HfTiGe₂Si₂ (110) (No. 22), 8.6 Å film by GGA-PBEsol => mean distance to the nearest neighbour 2.566 Å, distance between the film's outermost nuclei 7.578 Å, shortest distance between two atoms 2.525 Å
W, (001) surface slab, about 14 Å thick, with Nb for the outermost W by LDA => mean distance to the nearest neighbour 2.704 Å, height between the outermost atoms 12.43 Å, distance from a replaced site to the nearest atom of the rest of the film 2.697 Å
GaAl₃N₄ (112̄0) (No. 166), 5.8 Å film by GGA-PBE => mean distance to the nearest neighbour 1.919 Å, distance between the film's outermost nuclei 4.346 Å, shortest distance between two atoms 1.897 Å
W₂Mo (001) (No. 69), 6.7 Å film by GGA-PBEsol => mean distance to the nearest neighbour 2.662 Å, distance between the film's outermost nuclei 4.298 Å, shortest distance between two atoms 2.662 Å
YAgTe₂ (100) (No. 113), 6.9 Å film by GGA-PBEsol => mean distance to the nearest neighbour 2.804 Å, distance between the film's outermost nuclei 6.810 Å, shortest distance between two atoms 2.706 Å
chalcopyrite ZnSnP2 (I-42d), (110) surface, 7.9 Å film by GGA-PBEsol => mean distance to the nearest neighbour 2.376 Å, distance between the film's outermost nuclei 6.454 Å, shortest distance between two atoms 2.310 Å
HfTi₅N₆ (100) (No. 12), 19.4 Å film by GGA-PBE => mean distance to the nearest neighbour 2.103 Å, distance between the film's outermost nuclei 17.40 Å, shortest distance between two atoms 2.050 Å
ZnTiSb2 (R3m), sheet, 4 layers by PBE+D3(BJ) => mean distance to the nearest neighbour 2.651 Å, height between the outermost atoms 23.57 Å, mean spacing of the layers 6.598 Å
PtAgCuZn, (110) surface slab, about 9 Å thick (on the ordered crystal's own axes), with Cd for the outermost Ag by GGA-PBEsol => mean distance to the nearest neighbour 2.592 Å, height between the outermost atoms 7.421 Å, distance from a replaced site to the nearest atom of the rest of the film 2.744 Å
TiCoNi₂Al₂ (010) (No. 38), 8.1 Å film by r²SCAN => mean distance to the nearest neighbour 2.357 Å, distance between the film's outermost nuclei 6.303 Å, shortest distance between two atoms 2.260 Å
ScVAlAs (100) (No. 31), 7.5 Å film by GGA-PBEsol => mean distance to the nearest neighbour 2.540 Å, distance between the film's outermost nuclei 6.126 Å, shortest distance between two atoms 2.423 Å
TaNbC₂ (110) (No. 123), 4.5 Å film by GGA-PBEsol => mean distance to the nearest neighbour 2.130 Å, distance between the film's outermost nuclei 2.269 Å, shortest distance between two atoms 2.112 Å
Ti₂NO (112̄0) (No. 166), 9.0 Å film by GGA-PBEsol => mean distance to the nearest neighbour 2.022 Å, distance between the film's outermost nuclei 7.577 Å, shortest distance between two atoms 1.984 Å
Bi₂Sb₂Se₃TeS₂ (No. 6), 2D form, 1 layer by PBE+D3(BJ) => mean distance to the nearest neighbour 2.813 Å, height between the outermost atoms 7.246 Å, lattice constant a 4.053 Å, lattice constant b 7.013 Å
In₅PAs₄ (100) (No. 82), 4.8 Å film by GGA-PBEsol => mean distance to the nearest neighbour 2.604 Å, distance between the film's outermost nuclei 5.114 Å, shortest distance between two atoms 2.462 Å
rhombohedral Al₄C₃ (112̄0), 6.7 Å film by GGA-PBEsol => mean distance to the nearest neighbour 1.952 Å, distance between the film's outermost nuclei 5.168 Å, shortest distance between two atoms 1.923 Å
Nb₂CP (112̄0) (No. 194), 4.9 Å film by r²SCAN => mean distance to the nearest neighbour 2.238 Å, distance between the film's outermost nuclei 3.833 Å, shortest distance between two atoms 2.134 Å
HfZr₂Ti₃N₆ (100) (No. 12), 9.3 Å film by GGA-PBEsol => mean distance to the nearest neighbour 2.089 Å, distance between the film's outermost nuclei 7.736 Å, shortest distance between two atoms 2.000 Å
MnTe₂, (001) surface slab, about 8 Å thick, with Sn for the outermost Mn by GGA-PBE => mean distance to the nearest neighbour 2.785 Å, height between the outermost atoms 7.290 Å, distance from a replaced site to the nearest atom of the rest of the film 2.877 Å
CoCu₂ (100) (No. 139), 3.7 Å film by GGA-PBEsol => mean distance to the nearest neighbour 2.356 Å, distance between the film's outermost nuclei 2.422 Å, shortest distance between two atoms 2.080 Å
HfZrWN₃ (010) (No. 44), 8.9 Å film by GGA-PBE => mean distance to the nearest neighbour 2.184 Å, distance between the film's outermost nuclei 7.198 Å, shortest distance between two atoms 2.108 Å
PtTe (101̄0) (No. 194), 14.6 Å film by GGA-PBEsol => mean distance to the nearest neighbour 2.766 Å, distance between the film's outermost nuclei 13.14 Å, shortest distance between two atoms 2.751 Å
wurtzite BP (101̄0), 5.5 Å film by GGA-PBE => mean distance to the nearest neighbour 1.885 Å, distance between the film's outermost nuclei 3.772 Å, shortest distance between two atoms 1.844 Å
In₂AlN₃ (100) (No. 36), 5.1 Å film by GGA-PBEsol => mean distance to the nearest neighbour 1.966 Å, distance between the film's outermost nuclei 3.207 Å, shortest distance between two atoms 1.909 Å
Ta₂O₅ (010) (No. 65), 6.6 Å film by GGA-PBE => mean distance to the nearest neighbour 1.939 Å, distance between the film's outermost nuclei 4.551 Å, shortest distance between two atoms 1.893 Å
AuCuSn₂ (001) (No. 58), 6.6 Å film by GGA-PBE => mean distance to the nearest neighbour 2.713 Å, distance between the film's outermost nuclei 4.449 Å, shortest distance between two atoms 2.672 Å
alpha-quartz SiO₂ (0001), 16.3 Å film by GGA-PBEsol => mean distance to the nearest neighbour 1.604 Å, distance between the film's outermost nuclei 15.43 Å, shortest distance between two atoms 1.520 Å
In2AsSb (P3m1), (11-20) surface, 6.7 Å film by GGA-PBEsol => mean distance to the nearest neighbour 2.675 Å, distance between the film's outermost nuclei 5.166 Å, shortest distance between two atoms 2.606 Å
WPdSi (Pnma), (010) surface, 3.6 Å film by GGA-PBE => mean distance to the nearest neighbour 2.423 Å, distance between the film's outermost nuclei 2.759 Å, shortest distance between two atoms 2.383 Å
Si2CGe (Pmn21), (100) surface, 11.7 Å film by GGA-PBE => mean distance to the nearest neighbour 2.016 Å, distance between the film's outermost nuclei 11.61 Å, shortest distance between two atoms 1.791 Å
VW₂, (001) surface slab, about 13 Å thick ({110} on the underlying cubic axes), with Mo for the outermost W by GGA-PBEsol => mean distance to the nearest neighbour 2.569 Å, height between the outermost atoms 10.53 Å, distance from a replaced site to the nearest atom of the rest of the film 2.529 Å
NbN, (11-20) film, about 8 Å thick, with Hf for the outermost Nb by GGA-PBE => mean distance to the nearest neighbour 2.135 Å, height between the outermost atoms 6.038 Å, distance from a replaced site to the nearest atom of the rest of the film 2.060 Å